formula, symmetry, theory, DOS within ~0.4 eV of EF [states/eV per atom]
WSiC2, P3m1, PBE, 0.350